Simulation summary

Compound  Space group  Method  Lowest optical phonon at the zone centre (negative if imaginary) [cm⁻¹]
AgCaLaTeO6  F-43m  GGA-PBE  -260.3